DFT results

Q: What does RPBE ΔSCF on r2SCAN+rVV10 geometries give for a surface Ti atom (bonded to H and 8 Si; level with the adsorbate-free surface's top heavy atom) beside intact adsorbed SiHMe3 on clean (001) face of TiSi2 in the C54 structure (coverage 0.64 per nm²) (remark: its lab check passed, but had no case like this; the thin slab distorts; the surface is metastable, as it has a lower form; at best metastable, as a reacted form is lower)?
A: The titanium 2p3/2 core-electron binding energy shift (ΔCEBE) from the same level in the substrate is 0.40 eV.

Q: What does r2SCAN ΔSCF on r2SCAN+rVV10 geometries give for a Ti atom (bonded to 4 Cl, and to 2 O of the surface) of intact adsorbed TiCl4 on clean amorphous InGaZnO4 (coverage 0.86 per nm²) (remark: not checked against measurements; one small patch, and a learned potential made the glass; less sure, as electrons probably drifted into a level that the hole pulls down; less sure for a transition metal in a compound)?
A: The E_B(Ti 2p3/2) − E_B(Ti 2p3/2 of Ti bonded to 4 Cl in gas-phase TiCl4) is -0.87 eV and the final-state contribution to the Ti 2p3/2 core-level shift relative to Ti bonded to 4 Cl in gas-phase TiCl4 is -1.63 eV.

Q: What does PBEsol ΔSCF on r2SCAN+rVV10 geometries give for a surface Ti atom (bonded to 5 N, and to O of the adsorbate; 0.1 Å above the adsorbate-free surface's top heavy atom; one of 2 alike) beside intact adsorbed O3 on bare (100) face of TiN (coverage 0.86 per nm²) (remark: its lab check passed, but had no case like this; at best metastable, as a reacted form is lower)?
A: The titanium 2p3/2 core-electron binding energy shift (ΔCEBE) from the same level in the substrate is 0.38 eV.

Task: estimate the r2SCAN ΔSCF on r2SCAN+rVV10 geometries result for a Ti atom (bonded to 4 F, and to Rh of the surface) of intact adsorbed TiF4 on clean Rh(111) surface (coverage 1.01 per nm²) (remark: not checked against measurements; less sure for a transition metal in a compound).
Answer: ΔE_B(Ti 2p3/2) relative to Ti bound to 4 F in TiF4(g), with the adsorbate-free work function φ added to the Fermi-referenced E_B -6.21 eV, initial-state Ti 2p3/2 binding energy shift (vs. Ti bound to 4 F in gaseous TiF4, work function of the adsorbate-free surface added) -1.37 eV and core-hole relaxation component of the titanium 2p3/2 binding energy shift relative to Ti bonded to 4 F in an isolated TiF4 molecule, vacuum-aligned by adding the work function of the adsorbate-free slab -4.84 eV

Task: estimate the PBEsol ΔSCF on r2SCAN+rVV10 geometries result for a Ti atom (in C6H18N3Ti; bonded to 3 N, and to 2 W of the surface) of the adsorbed product of the step Ti(NMe2)4 → Ti(NMe2)3* + NMe2* on bare W(110) (coverage 0.88 per nm²) (remark: not checked against measurements; the product may have lower forms; less sure for a transition metal in a compound).
Answer: core-level Ti 2p3/2 binding-energy shift (relative to Ti bonded to 4 N in gaseous Ti(NMe2)4, after adding the adsorbate-free surface's work function) -1.14 eV

Task: estimate the PBEsol ΔSCF on r2SCAN+rVV10 geometries result for a Ti atom (bonded to 4 Br, and to O of the surface) of intact adsorbed TiBr4 on α-cristobalite SiO2(101) with 4.9 single silanols per nm² (coverage 0.61 per nm²) (remark: not checked against measurements; less sure for a transition metal in a compound).
Answer: E_B(Ti 2p3/2) − E_B(Ti 2p3/2 of Ti bonded to 4 Br in gas-phase TiBr4) -0.65 eV

Q: What does PBEsol ΔSCF on r2SCAN+rVV10 geometries give for a surface Ti atom (bonded to 5 O, and to Cl of the adsorbate; 0.4 Å below the adsorbate-free surface's top heavy atom) beside reacted SiMe3Cl (split into C3H9Si (on O) and Cl (on Ti)) on clean anatase TiO2(101) (coverage 0.86 per nm²) (remark: its lab check passed, but had no case like this; other products may be lower; less sure for a transition metal in a compound)?
A: The titanium 2p3/2 core-electron binding energy shift (ΔCEBE) from the same level in the substrate is -0.06 eV.

Task: estimate the HSE06 ΔSCF on r2SCAN+rVV10 geometries result for a Ti atom (bonded to 4 Cl, and to O of the surface) of intact adsorbed TiCl4 on amorphous HfO2 with 6.7 OH per nm² (coverage 0.84 per nm²) (remark: not checked against measurements; one small patch, and a learned potential made the glass; a bond of the surface opens; less sure for a transition metal in a compound).
Answer: E_B(Ti 2p3/2) − E_B(Ti 2p3/2 of Ti bonded to 4 Cl in gas-phase TiCl4) -2.87 eV

Q: What does RPBE ΔSCF on r2SCAN+rVV10 geometries give for a Ti atom (in Cl3Ti; bonded to 3 Cl, and to 3 Mo of the surface) of the adsorbed product of the step TiCl4 → TiCl3* + Cl* on clean Mo(110) surface (coverage 0.89 per nm²) (remark: not checked against measurements; the product may have lower forms; less sure for a transition metal in a compound)?
A: The ΔE_B(Ti 2p3/2) relative to Ti bound to 4 Cl in TiCl4(g), with the adsorbate-free work function φ added to the Fermi-referenced E_B is -6.04 eV.

Q: What does PBEsol ΔSCF on r2SCAN+rVV10 geometries give for a Ti atom (bonded to 4 O, and to 3 O of the surface) of intact adsorbed Ti(OiPr)4 on clean α-Al2O3(0001) (coverage 0.73 per nm²) (remark: not checked against measurements; less sure, as electrons probably drifted into a level that the hole pulls down; less sure for a transition metal in a compound)?
A: The core-level Ti 2p3/2 binding-energy shift (relative to Ti bonded to 4 O in gaseous Ti(OiPr)4) is 1.02 eV.

Q: What does RPBE ΔSCF on r2SCAN+rVV10 geometries give for a Ti atom (bonded to 4 N, and to O of the surface) of intact adsorbed Ti(NMe2)4 on (2×2) phase of fcc-site O on Ir(111) at 1/4 ML coverage (coverage 0.98 per nm²) (remark: not checked against measurements; partly dissociated, with a bond stretched by over 18%; less sure for a transition metal in a compound)?
A: The core-level Ti 2p3/2 binding-energy shift (relative to Ti bonded to 4 N in gaseous Ti(NMe2)4, after adding the adsorbate-free surface's work function) is 0.26 eV.

Task: estimate the r2SCAN ΔSCF on r2SCAN+rVV10 geometries result for a Ti atom (bonded to 3 N and 5 C) of gaseous (cyclopentadienyl)tris(dimethylamido)titanium (TiCp(NMe2)3) (isolated molecule) (remark: less sure for a transition metal in a compound).
Answer: E_B(Ti 2p3/2) − E_B(Ti 2p3/2 of Ti bonded to 4 Cl in gas-phase TiCl4) -4.24 eV, Ti 2p3/2 binding-energy shift excluding final-state relaxation, relative to Ti coordinated to 4 Cl in gaseous TiCl4 -3.49 eV and final-state contribution to the Ti 2p3/2 core-level shift relative to Ti bonded to 4 Cl in gas-phase TiCl4 -0.75 eV